Calculated properties

According to SevenNet-l3i5 (machine-learned potential), ordered CsPbCl₁.₅Br₁.₅ (Pmm2) has a lowest zone-center optical phonon frequency (negative if imaginary) of -30.08 cm⁻¹.
According to DFT (PBEsol), Nb₂LiO₅ (Cmmm) (+1.5% uniaxial deformation along [010]) has an average volume per atom of 12 Å³/atom.
According to DFT (PBEsol), ordered Ge₁.₅Si₁.₅N₄ (P-6) ((0001) in-plane biaxial strain of -1%) has an average volume per atom of 11 Å³/atom.
According to PET-OMAD-S (machine-learned potential), AlY₃O₆ (Cm) ((001) in-plane biaxial strain of +1.2%) has an average volume per atom of 14 Å³/atom.